Task: estimate the CCSD(T)//ωB97X-D3(BJ) result for the reaction of WOCl2I2 with HI to form WOClI3 and HCl in the gas phase (remark: the same calculation in ωB97M-V missed its lab check on transition metals' reaction enthalpies).
Answer: enthalpy change of the reaction at 298 K 1.8 kJ mol⁻¹